[r2SCAN+rVV10] Tl₂ZnCl₈ in C2/m, #12: energy of formation = -1.05 eV/atom
[r2SCAN+rVV10] Bi₃AsTe₃ in R3m, #160: energy of formation = -0.17 eV/atom